First-principles data

When a neutral Al vacancy (site 4 of 4) in In2Al4AsSb5 (P1) (24-atom cell, from the pure elements) is calculated with PBEsol+D3 (remark: doubtful: it includes the strain energy of another functional's geometry), the defect formation enthalpy ΔHf is 2.37 eV.